Computed values

Task: estimate the B2GP-PLYP-D3(BJ)//ωB97X-D3(BJ) result for the gas-phase ion-pair formation e⁻ + Mo(CO)2(CNMe) → Mo(CO)2⁺ + CNMe⁻ (as loosely held pieces) + e⁻ (CNMe: methyl isocyanide) (remark: not checked against measurements).
Answer: thermodynamic threshold (T = 0 K) 10.05 eV

Task: estimate the transition-state theory on optB88-vdW//r²SCAN+rVV10 result for the reaction O-[C3H9Si]* + MoF6 → O-MoF5* + [C3H9Si]F at a full inhibitor layer of (dimethylamino)trimethylsilane (bound by SiMe3(NMe2) + H* → SiC3H9* + C2H7N; 2.7 per nm²), less one molecule per cell, on amorphous Al2O3 with 7.2 OH per nm² (1.11 nm² cell, gas at 10 Pa) (remark: not checked against measurements; an unconfirmed saddle; one patch of a glass that a learned potential made; the slab has a lower form; with estimated vibrations).
Answer: log10 of the net turnover frequency in s⁻¹ at 250 °C, neglecting competing reactions -2.3, log10 of the net turnover frequency in s⁻¹ at 400 °C, neglecting competing reactions -2.0 and log10 of the net turnover frequency in s⁻¹ at 550 °C, neglecting competing reactions -1.7